Simulation summary

Q: What does hybrid DFT (HSE06) give for Te at the S position (site 4 of 5) in ordered Hg0.25Zn0.75S0.625Se0.375 (space group P3m1, #156) (1 in 15)?
A: The calculated widest gap near the Fermi level is 0.910 eV and the calculated gap between filled and empty levels is 0.910 eV.

Q: What does HSE03 give for Co at the Ga position in hexagonal Mn3Ga (1 in 6) (remark: not the ground state)?
A: The density of states within about 0.4 eV of the Fermi level is 0.432 states/eV per atom, the spin polarisation near the Fermi level is -36.51 %, the net spin moment of the cell is 73.71 μB and the largest spin moment on one atom is 4.108 μB.

Task: estimate the TM result for the (11-20) surface of YGaN2 (space group P3m1) (7.0 Å film).
Answer: ionization energy 3.71 eV

Q: What does hybrid DFT (HSE06) give for the (100) surface plane of Hf2MoZn2 (space group Cmmm, #65) (5.4 Å film)?
A: The calculated band gap is 0.00 eV.

Q: What does DFT (PBEsol) give for the (010) surface plane of Ga3NAsSb (space group Cm, #8) (7.6 Å film)?
A: The electron affinity is 3.92 eV.

Q: What does r2SCAN+rVV10 give for Sc2Co2Zn (space group Immm, #71)?
A: The density of states within about 0.2 eV of the Fermi level is 0.663 states/eV per atom.

Q: What does hybrid DFT (HSE06) give for Ge5Si (space group P21/m, #11)?
A: The shortest distance between two atoms other than H is 2.403 Å.

Task: estimate the DFT (r2SCAN) result for V substituting for Ta (site 2 of 3) in Ta6Mo (space group I4/mmm) (1 in 30).
Answer: substitution energy 0.16 eV